Simulation summary

According to DFT-HSE06, tetragonal MgHf2Ti in #123 has a bulk modulus B0 of 80 GPa.
At the vdW-DF3-opt2 level, trigonal Hf2ReS3Te3 in #156 shows a formation energy of -0.8 eV per atom.
At the DFT-r2SCAN level, tetragonal FrNa2AsS4 in #121 (+2.25% equibiaxial strain in (100), other strain components zero) shows a mean NN distance of 2.533 Å, a shortest Na nearest-neighbour distance of 2.873 Å and a distance from sodium to the furthest atom in its first coordination sphere of 2.924 Å.
According to LC-ωPBE, rhombohedral Cd3SnS3Te in #160 (with the lattice vectors of Cd3ZnS3Te) (remark: without LO-TO splitting) has a top zone-centre optical mode of 318 1/cm.
At the SevenNet-l3i5 (machine-learned potential) level, tetragonal Hf3PtCu2 in #123 shows a volume per atom of 18 A^3/atom.
At the WC level, Heusler MnCo2Si in #225 (biaxial ε∥ = +3%, (110) plane) shows a density of states N(E) averaged over approximately EF ± 0.2 eV of 0.323 states/eV per atom, a mean carrier speed at the Fermi energy of 4.891 10⁵ m/s, a spin polarization near the Fermi level of 98.95 % and a highest spin magnetic moment among all atomic sites of 2.922 μB. In the lab, unstrained MnCo2Si (Heusler, Fm-3m) shows an ordered moment of 3.57 μB (for Mn).
According to DFT-r2SCAN, orthorhombic MgSi2O5 in #63 (remark: without LO-TO splitting) has a top zone-centre optical mode of 920 1/cm.
According to DFT-HSE06, HfWO4 in I41md (remark: doubtful) has a theoretical bandgap energy of 0.7 eV.